tetragonal ordered Ca2Sb0.5As0.5 (P4/mmm, tetragonal)
functional: DFT-LDA
formation energy: -0.93 eV per atom

SrRuIrSe6 (P312)
functional: GGA-PBEsol
formation energy: -0.48 eV per atom

monoclinic Al2Cu2Te3Se (C2, monoclinic)
functional: r²SCAN
formation energy: -0.50 eV per atom

tetragonal Pt4Cr (I4/m, tetragonal)
functional: AM05
remark: not the ground state; doubtful: it includes the strain energy of another functional's geometry
formation energy: -0.10 eV per atom

hexagonal InRe (P6/mmm, hexagonal)
functional: r²SCAN
formation energy: 0.34 eV per atom

triclinic HgAgCuGeS3Te (P1, triclinic)
functional: GGA-PBEsol
formation energy: -0.22 eV per atom

tetragonal Tl2GaZr (I4/mmm, tetragonal)
functional: HSE
formation energy: -0.10 eV per atom

hexagonal Hf2Si (P6_3/mmc, hexagonal)
functional: r²SCAN
formation energy: -0.49 eV per atom
observed: Hf2Si (I4/mcm): formation enthalpy -188.3 kJ/mol

MgScPtRh (F-43m)
functional: optPBE-vdW
formation energy: -0.99 eV per atom

monoclinic TiZrS4Br4 (C2, monoclinic)
functional: BEEF-vdW
formation energy: -1.21 eV per atom

monoclinic VTaMgO2F8 (Cm, monoclinic)
functional: optB88-vdW
remark: doubtful: it includes the strain energy of another functional's geometry
formation energy: -3.19 eV per atom

cubic BiRhYLi (F-43m, cubic)
functional: r²SCAN
formation energy: -0.75 eV per atom

orthorhombic ZnPt2CaSr (Imm2, orthorhombic)
functional: HSE
formation energy: -0.88 eV per atom

rhombohedral Zn5CdS6 (R3m, rhombohedral)
functional: optB86b-vdW
formation energy: -0.86 eV per atom

monoclinic ordered CdBr0.25Cl1.75 (Pm, monoclinic)
functional: r2SCAN+D3(BJ)
formation energy: -1.39 eV per atom

trigonal In2Mg3 (P-3m1, trigonal)
functional: PET-MAD-S 1.6 (machine-learned potential)
formation energy: -0.04 eV per atom